Crystal; Space group; Method; Computed band gap [eV]
Sc6Si2GeSe3; C2/m, no. 12; HSEsol; 0.00
ordered Al0.25Ga0.75P0.5Sb0.5; Pm, no. 6; DFT-HSE06; 0.88
H4ZnO2Br2; C2/m; HISS; 5.25
Cd2Mg2STe3; Amm2; MGGAC; 2.20